Calculated properties

Within r²SCAN + SOC, Cs2KGdI6 (Fm-3m) is found to have an orbital moments (spins along a, Gd) of 0.023 μB. C18H18O4 (P-1) was studied in r²SCAN+rVV10, where its mean electron mass equals 15.00 m_e. Within r²SCAN, ScZrZn6 (P-6m2) is found to have a field gradient Vzz (Sc) of 1.11 ×10²¹ V/m², a field gradient's asymmetry (Sc) of 0.00, a quadrupole coupling size (Sc) of 5.91 MHz, a highest NQR line (Sc) of 1.27 MHz, a field gradient Vzz (Zr) of 5.34 ×10²¹ V/m² and a field gradient's asymmetry (Zr) of 0.00. Within r²SCAN+U shifted to the HSE06 gap, CrSnF4 (C2/c) is found to have a refractive index at 589 nm (along b) of 1.78, a refractive index at 589 nm (at 32° from a) of 1.79 and a refractive index at 589 nm (at 11° from c) of 1.90. Y2Co3Ge5 (Ibam) was studied in r²SCAN, where its magnetisation equals 0.065 T and its spin polarisation at Fermi level equals -9 %. Within r²SCAN, CaBi3O(PO4)3 (P21/m) is found to have an electron density of states mass of 2.0 m_e, an effective density of conduction states at 300 K of 7.1e+19 per cm³, a distance to the next conduction band of 0.76 eV, a hole mass of 2.4 m_e, a hole density of states mass of 4.1 m_e and an effective density of valence states at 300 K of 2.1e+20 per cm³. Cu3TiCl2F6 (C2/m) was studied in HSE, where its sizes of the largest moments within atomic spheres (Cu) equals 0.85 μB. Within r²SCAN+U, BiMgCrO5 (P21/c) is found to have a magnetisation of 0.11 T.